{"compound": "CoAl thermal ALD on Al/Co-terminated CoAl(110) using Co(CH2CHCH2)(CO)3 followed by Al(CH3CH(CH2)CH3)3", "system": "doses: 10 Pa for 2 s then 100 Pa for 10 s, with 5 s purges", "method": "a mean-field microkinetic model on r2SCAN+rVV10//rev-vdW-DF2 (worse than guessing on published processes)", "remark": "this model missed its lab check; growth from the precursor alone may be false; the model has no sink for the precursor's carbon, so any that stays limits growth; the slab's lower magnetic state isn't used; no growth of CoAl, with solid C favoured; that may be false, as this functional puts deposition too far uphill; not yet steady", "net areal density of Al atoms added per cycle at 100 °C [atoms/nm²]": 0.0071, "net areal density of Co atoms added per cycle at 100 °C [atoms/nm²]": 0.012, "net areal density of Al atoms added per cycle at 200 °C [atoms/nm²]": 0.12, "net areal density of Co atoms added per cycle at 200 °C [atoms/nm²]": 0.12, "net areal density of Al atoms added per cycle at 400 °C [atoms/nm²]": 0.00, "net areal density of Co atoms added per cycle at 400 °C [atoms/nm²]": 0.00}